Computed values

The (101̄2) surface plane of gadolinium copper oxide (GdCuO₂) (P6₃/mmc) (terminated by half a plane of O, with half a plane of O and CuO beneath, from the bulk band edges) was studied in r²SCAN, where its CBM depth below vacuum equals 2.03 eV.

Within r2SCAN+rVV10 with HSE06 band edges, nitrogen at the selenium position in zinc blende cadmium selenide (remark: further charges may be stable) is found to have a no. of unpaired electrons for defect charge 0 of 1 and a no. of unpaired electrons for defect charge -1 of 0.00.

Zr on Er's site in K3ErSi3O8(OH)2 (Pnma) (in the growth that favours it most) was studied in r2SCAN with HSE06 band edges (remark: further charges may be stable), where its formation energy (charge +1, Fermi level at VBM) equals -3.01 eV.

Within r2SCAN+rVV10, a random solid solution of Zr₀.₃₅Mo₀.₆₅Se₂ (R3m) is found to have an average first-neighbour Mo–Se interatomic distance of 2.55 angstrom and an average first-neighbour Zr–Se interatomic distance of 2.67 angstrom.

The (001) surface of SrCa2LaIr (P4/mmm) (ending in SrLa over Ca2Ir) was studied in r²SCAN, where its work function equals 2.67 eV.

The (0001) surface plane of D019 yttrium trialuminide (YAl₃-terminated, with YAl₃ beneath) was studied in r²SCAN, where its work function equals 4.02 eV.

Tungsten at the arsenic position in tetragonal arsenic pentoxide (Wyckoff position 4a (0.1, 0.1, 0)) was studied in DD-RSH-CAM (remark: further charges may be stable), where its (+/0) level relative to the valence band maximum equals 4.04 eV and its (+/0) level's depth below the conduction band minimum equals 1.80 eV.

The (10-1) surface of Ca5CuO6 (C2/m) (ending in O over Ca5CuO4, from the bulk band edges) was studied in HSE06, where its CBM depth below vacuum equals 1.71 eV.

Within HSE06, zirconium at the yttrium position in yttrium silver selenide (YAgSe₂) (P2₁2₁2₁) is found to have a (+/0) level relative to the valence band maximum of 1.36 eV, a (+/0) level's depth below the conduction band minimum of 0.70 eV, a (0/-) level relative to the valence band maximum of 2.01 eV and a (0/-) level's depth below the conduction band minimum of 0.05 eV.

Within HSE06, the (100) surface plane of bismuth copper selenide (BiCuSe₂) (Pnma) (Se-terminated, with Se and Bi beneath, from the bulk band edges) is found to have a VBM depth below vacuum of 4.66 eV.

Fluorine at the sulfur position in K₃VO₃S (P2₁/m) was studied in r2SCAN with HSE06 band edges, where its ZPL position for hole capture by a center of charge 0 equals 3.11 eV, its Franck–Condon relaxation energy on hole trapping by the 0 charge state equals 1.39 eV, its ⟨ħω⟩ (h⁺ capture, initial q = 0) equals 63 meV, its HR factor S, lower limit (h⁺ capture, charge state 0) equals 22.2, its ΔE_b (classical, nonradiative hole capture, q = 0) equals 0.53 eV and its E_em (radiative h⁺ capture, initial charge 0) equals 1.72 eV.

Within r²SCAN, a random alloy of Sc2Ge1.3Si0.7O7 (C2/m) is found to have a mean atomic volume of 12.1 Å³ per atom.